First-principles data

| Formula | Space group | Case | Theory | Result |
|---|---|---|---|---|
| Cd₃Mg₃S₅Te | P3m1, #156 | - | PBEsol | lattice constant a 4.145 Å; lattice constant c 20.20 Å; density 3.858 g/cm³; mean distance to the nearest neighbour 2.499 Å; shortest distance from Cd to its first shell of neighbours 2.509 Å; longest distance from Cd to its first shell of neighbours 2.802 Å |
| CdZnSSe | Cm, #8 | - | SevenNet-l3i5 (machine-learned potential) | formation energy -0.68 eV/atom |
| ordered In₀.₆Sc₀.₄N | R3̄m, #166 | - | PET-OMAD-S+D3(BJ) (machine-learned potential) | volume 11.7 Å³/atom |
| NiAlF₅ | C2/m, #12 | -0.8% biaxial strain in the (001) plane | PBEsol+U | magnetic moment 0.00 μB/atom |